formula	system	theory	remark	log10 of the rate constant in cm³ molecule⁻¹ s⁻¹ (100 °C, high-pressure limit)	log10 of the rate constant in cm³ molecule⁻¹ s⁻¹ (200 °C, high-pressure limit)	log10 of the rate constant in cm³ molecule⁻¹ s⁻¹ (300 °C, high-pressure limit)	log10 of the rate constant in cm³ molecule⁻¹ s⁻¹ (400 °C, high-pressure limit)
gas-phase reaction ScCl$_3$ + HCOOH → Sc(HCOO)Cl$_2$ + HCl	-	transition-state theory with Eckart tunneling on r2SCAN-D4//ωB97X-D3(BJ)	the same calculation in ωB97M-V missed its lab check on rates; in ωB97M-V at 300 °C it's limited by collisions, so only an upper bound; overstated, as the saddle lies below the reactants	-9.4	-9.4	-9.3	-9.3
bimolecular gas-phase exchange CuCl + SiH$_2$I$_2$ → CuI + SiH$_2$ClI	-	transition-state theory with Eckart tunneling on CCSD(T)//ωB97X-D3(BJ)	not checked against measurements; overstated, as the saddle lies below the reactants; its basis overbinds saddles with such heavy atoms, so the barrier is probably too low	-9.6	-9.6	-9.6	-9.9
gas-phase reaction Hf(CH3)2Cp2 + cyclo[OSiH2OSiH2OSiH2] → Hf(OSiH2OSiH2OSiH2(cyclo[CHCHCHCHCH]))(CH3)2Cp	second reactant: a molecular model of a siloxane ring of three Si; surface modeled: silica	transition-state theory with Eckart tunneling on r2SCAN-D4//ωB97X-D3(BJ)	not checked against measurements; another of the model's groups binds in the highest saddle, which may lie too low	-37.9	-33.2	-30.1	-27.9
the gas-phase oxidative addition Ir(CH2CHCH2)(CO)2 + SiH2Cl2 → IrH(CH2CHCH2)(SiHCl2)(CO)2	-	transition-state theory with Eckart tunneling on PBE0-D3(BJ)//ωB97X-D3(BJ)	the same calculation in ωB97M-V missed its lab check on rates; overstated, as the saddle lies below the reactants; may be far slower at low pressure	-14.4	-14.6	-14.7	-14.7
the gas-phase reaction Si(CH3)3(OCH3) + Si(O)(OSiH3)3 → Si(CH2)(CH3)2(OCH3) + Si(OH)(OSiH3)3	second reactant: a molecular model of a non-bridging oxygen, which is an Si-O radical; surface modeled: silica	transition-state theory with Eckart tunneling on PBE0-D3(BJ)//ωB97X-D3(BJ)	not checked against measurements; overstated, as the saddle lies below the reactants	-13.7	-14.5	-15.0	-15.3
the gas-phase protolysis RuCp2 + CH3OH → Ru(CH3O)Cp + CpH	-	transition-state theory with Eckart tunneling on ωB97M-V//ωB97X-D3(BJ)	this method missed its lab check on rates	-42.7	-36.4	-32.3	-29.4
gas-phase silylation reaction SiH$_3$N(CH$_3$)$_2$ + SiHCl$_3$ → CH$_3$N(CH$_3$)SiH$_2$SiCl$_3$ + H$_2$	-	transition-state theory with Eckart tunneling on r2SCAN-D4//ωB97X-D3(BJ)	not checked against measurements	-41.1	-35.7	-32.2	-29.7
the gas-phase protolysis TaI5 + N2H4 → Ta(NH2NH)I4 + HI	-	transition-state theory with Eckart tunneling on PW6B95-D3(BJ)//ωB97X-D3(BJ)	the same calculation in ωB97M-V missed its lab check on rates; overstated, as the saddle lies below the reactants	-10.3	-11.5	-12.2	-12.7
the gas-phase reaction SiCl(CH3)3 + Si(OOH)(OSiH3)3 → Si(CH3)3(OOSi(OSiH3)3) + HCl	second reactant: a molecular model of a hydroperoxide; surface modeled: silica	transition-state theory with Eckart tunneling on PW6B95-D3(BJ)//ωB97X-D3(BJ)	not checked against measurements	-30.5	-27.6	-25.6	-24.3
gas-phase reaction WCl$_5$ + HCOOH → W(HCOO)Cl$_4$ + HCl	-	transition-state theory with Eckart tunneling on PW6B95-D3(BJ)//ωB97X-D3(BJ)	the same calculation in ωB97M-V missed its lab check on rates; strong spin-orbit coupling is left out	-15.2	-14.9	-14.6	-14.4
bimolecular gas-phase exchange SiH$_2$Cl$_2$ + Zn(C$_2$H$_5$)$_2$ → SiH$_2$ClCH$_2$CH$_3$ + Zn(C$_2$H$_5$)Cl	-	transition-state theory with Eckart tunneling on r2SCAN-D4//ωB97X-D3(BJ)	not checked against measurements	-25.6	-23.4	-22.0	-20.9
gas-phase silylation reaction AlH(CH$_3$)$_2$ + SiH$_2$Cl$_2$ → Al(SiHCl$_2$)(CH$_3$)$_2$ + H$_2$	-	transition-state theory with Eckart tunneling on CCSD(T)//ωB97X-D3(BJ)	not checked against measurements	-30.0	-26.8	-24.6	-23.1
gas-phase silylation reaction SiBr$_4$ + Si$_2$H$_6$ → SiH$_3$SiBr$_3$ + SiH$_3$Br	-	transition-state theory with Eckart tunneling on CCSD(T)//ωB97X-D3(BJ)	not checked against measurements; its basis overbinds saddles with such heavy atoms, so the barrier is probably too low	-52.1	-44.1	-38.8	-35.0
gas-phase abstraction Pt(CH3)2(cod) + CH3 → Pt(cyclo[CH2CH2CHCHCH2CHCHCH])(CH3)2 + CH4	cod: 1,5-cyclooctadiene	transition-state theory with Eckart tunneling on PBE0-D3(BJ)//ωB97X-D3(BJ)	not checked against measurements	-15.0	-14.7	-14.4	-14.1
gas-phase abstraction Ru(EtCp)(dmpd) + OH → Ru(CH3C(CH2)CHC(CH2)CH2)(EtCp) + H2O	dmpd: 2,4-dimethylpentadienyl	transition-state theory with Eckart tunneling on PBE0-D3(BJ)//ωB97X-D3(BJ)	not checked against measurements; part of the path wasn't followed, so the barrier may be higher; overstated, as the saddle lies below the reactants	-11.4	-11.8	-12.1	-12.2
insertion reaction SiH$_2$(CH$_3$)$_2$ + SiH$_2$ → CH$_3$SiH(CH$_3$)SiH$_3$ in the gas phase	-	transition-state theory with Eckart tunneling on r2SCAN-D4//ωB97X-D3(BJ)	the same calculation in ωB97M-V missed its lab check on rates; in ωB97M-V at 300 °C it's limited by collisions, so only an upper bound; a lower saddle may exist; overstated, as the saddle lies below the reactants; may be far slower at low pressure	-9.3	-9.3	-9.2	-9.2